Computed values

r2SCAN+rVV10 predicts that S₃SnSr [R-3] has an elastic constant (C15) of 8.9 GPa.
DFT (r2SCAN) gives AgIrLa₂ [P2₁/m] an elastic constant (C46) of 0.0 GPa.
DFT (r2SCAN) gives YHf2Zr3N6 [C2/m] an elastic constant (C46) of -15.9 GPa.
DFT (r2SCAN) gives Ga₂OY₆ [P2₁/c] an elastic constant (C46) of -0.6 GPa.